Task: estimate the DFT-PBEsol result for MnRhCoSi(110) (#216) (slab thickness = 6.1 Å).
Answer: density of states within about 0.2 eV of the Fermi level 0.816 states/eV per atom, spin polarisation near the Fermi level 16.22 % and largest spin moment on one atom 3.665 μB

Q: What does LDA+U give for Ba5Co5O14 (#164)?
A: The largest spin moment on one atom is 2.978 μB.

Task: estimate the DFT-PBEsol result for YPdGe2 (#63) (remark: without LO-TO splitting).
Answer: highest zone-center phonon frequency 265 cm⁻¹

Q: What does DFT-HSE06 give for the neutral N_i defect in Co2NiCuAl4 (#38) (32 atoms per supercell, pure elements as reference) (remark: doubtful: it includes the strain energy of another functional's geometry)?
A: The formation energy is 1.64 eV.

Q: What does r2SCAN+SOC give for Cd4HgSeTe4 (#44)?
A: The hole mass (harmonic mean over directions) is 0.126 m_e.

Task: estimate the DFT-PBEsol result for BaAcO2I (#107).
Answer: elastic constant C44 10.73 GPa, Poisson's ratio (Hill average) 0.273, longitudinal speed of sound in a polycrystal 3.019 km/s, transverse speed of sound in a polycrystal 1.687 km/s and elastic Debye temperature 188.3 K

Task: estimate the DFT-PBEsol result for Be2Ge2PSb3 (C2).
Answer: shear modulus (Hill average) 41.58 GPa, Young's modulus (Hill average) 102.5 GPa, highest zone-centre vibration of the computed cell 581.0 cm⁻¹, Poisson's ratio (Hill average) 0.233, longitudinal speed of sound in a polycrystal 4.847 km/s and transverse speed of sound in a polycrystal 2.860 km/s

Q: What does DFT-PBEsol give for the Cd_Ga defect in ScPtGa (#157) (1-in-9 replacement)?
A: The substitution energy is 0.93 eV.

Q: What does DFT-r2SCAN give for hexagonal antiperovskite NaBa3N?
A: The density of states within about 0.4 eV of the Fermi level is 0.716 states/eV per atom.

Q: What does SevenNet-0 (machine-learned potential) give for FeRuAl6 (#31)?
A: The highest zone-centre vibration of the computed cell is 330.8 cm⁻¹ and the energy of mixing from FeAl3 and RuAl3 in the P42/mnm structure is -24.84 meV/atom.

Q: What does MACE-MPA-0 (machine-learned potential) give for PbSn4SeTe4 (#139)?
A: The volume is 32.2 Å³ per atom.

Task: estimate the DFT-r2SCAN result for Mg5Rh4Pt(110) (#123) (slab thickness = 4.4 Å).
Answer: work function 3.79 eV